{"formula": "CoPdNi", "sg": "P3m1", "case": "Mn replacing Ni, dopant: Mn, 25%", "xc": "PBEsol", "remark": "doubtful", "density of states within about 0.4 eV of the Fermi level [states/eV per atom]": 1.145, "spin polarisation near the Fermi level [%]": -50.53, "net spin moment of the cell [μB]": 13.49, "largest spin moment on one atom [μB]": 3.323}
{"formula": "YCo4Ni", "sg": "Cmmm", "xc": "revPBE", "density of states within about 0.4 eV of the Fermi level [states/eV per atom]": 1.278, "spin polarisation near the Fermi level [%]": -64.20, "largest spin moment on one atom [μB]": 1.564}
{"formula": "Ru₅Ir", "sg": "R32", "xc": "LAK", "density of states within about 0.4 eV of the Fermi level [states/eV per atom]": 0.803}
{"formula": "AuFeCr₂Te₆", "sg": "R3", "case": "neutral Cr vacancy (7-fold site), supercell of 30 atoms", "xc": "vdW-DF-cx", "density of states within about 0.4 eV of the Fermi level [states/eV per atom]": 0.752, "spin polarisation near the Fermi level [%]": -17.87, "net spin moment of the cell [μB]": 20.16, "largest spin moment on one atom [μB]": 3.383}
{"formula": "CoNiSi₄", "sg": "R3̄m", "xc": "revTPSS", "density of states within about 0.4 eV of the Fermi level [states/eV per atom]": 0.185}
{"formula": "epsilon-Ag₃Sn", "sg": "Pmmn", "case": "Zn replacing Ag (site 1 of 2), dopant: Zn, 4.17%", "xc": "PBE", "remark": "doubtful: the k-mesh, or the interpolation on it, may be too coarse", "density of states within about 0.4 eV of the Fermi level [states/eV per atom]": 0.270}
{"formula": "CsFeSe₂", "sg": "Immm", "xc": "PBE", "density of states within about 0.4 eV of the Fermi level [states/eV per atom]": 0.548, "largest spin moment on one atom [μB]": 2.474}
{"formula": "HfTi₂N₃", "sg": "P3̄m1", "case": "Zr replacing Hf, 1-in-4 replacement", "xc": "vdW-DF-cx", "density of states within about 0.4 eV of the Fermi level [states/eV per atom]": 0.369}